We ran r2SCAN meta-GGA on CuGaSiSe4 (space group #82) and found that its single-crystal elastic constant C16 is -0.4 GPa.
When BiNiB3O7 (space group #39) is calculated with r2SCAN+U and HSE06, the single-crystal elastic constant C11 is 319 GPa, the single-crystal elastic constant C12 is 74.5 GPa, the single-crystal elastic constant C13 is 61.4 GPa, the single-crystal elastic constant C22 is 382 GPa, the single-crystal elastic constant C23 is 95.8 GPa and the single-crystal elastic constant C33 is 301 GPa.
We ran r2SCAN meta-GGA on ZrTi2Pt4Sb4 (space group #121) and found that its single-crystal elastic constant C11 is 185 GPa, its single-crystal elastic constant C12 is 106 GPa, its single-crystal elastic constant C13 is 103 GPa, its single-crystal elastic constant C33 is 174 GPa, its single-crystal elastic constant C44 is 58.0 GPa and its single-crystal elastic constant C66 is 66.7 GPa.
We ran r2SCAN and HSE06 on MgMnCr4Se8 (space group #216) and found that its single-crystal elastic constant C11 is 99.9 GPa, its single-crystal elastic constant C12 is 60.1 GPa and its single-crystal elastic constant C44 is 37.6 GPa.
We ran r2SCAN meta-GGA on KHTeOF4 (space group P21) and found that its single-crystal elastic constant C46 is -1.0 GPa.
We ran r2SCAN meta-GGA on Mg2ZnTeO6 (space group R3) and found that its single-crystal elastic constant C11 is 271 GPa, its single-crystal elastic constant C12 is 117 GPa, its single-crystal elastic constant C13 is 78.2 GPa, its single-crystal elastic constant C33 is 243 GPa, its single-crystal elastic constant C44 is 50.3 GPa and its single-crystal elastic constant C14 is 23.1 GPa.
We ran r2SCAN meta-GGA on KSb4F13 (space group #82) and found that its single-crystal elastic constant C11 is 35.7 GPa, its single-crystal elastic constant C12 is 11.1 GPa, its single-crystal elastic constant C13 is 16.1 GPa, its single-crystal elastic constant C33 is 49.5 GPa, its single-crystal elastic constant C44 is 10.7 GPa and its single-crystal elastic constant C66 is 10.6 GPa.
We ran r2SCAN+U and HSE06 on MnZrSnO6 (space group #102) and found that its single-crystal elastic constant C11 is 275 GPa, its single-crystal elastic constant C12 is 187 GPa, its single-crystal elastic constant C13 is 151 GPa, its single-crystal elastic constant C33 is 438 GPa, its single-crystal elastic constant C44 is 105 GPa and its single-crystal elastic constant C66 is 208 GPa.